Calculations on the neutral In vacancy (site 7 of 7) in In7GaSe8 in P3m1, No. 156 (48-atom cell) with r2SCAN+D4 (remark: doubtful) yield a cell spin magnetic moment of 0.331 μB and a maximum site-projected spin moment of 0.023 μB.